Calculated properties

Within r²SCAN, trigonal Ba4Lu4HfO12 (P-3) is found to have a ρ of 8.12 g/cm^3, an E_hull (compound itself excluded from the hull) of -11 meV/atom and a cohesive energy per atom of 6.68 eV atom⁻¹.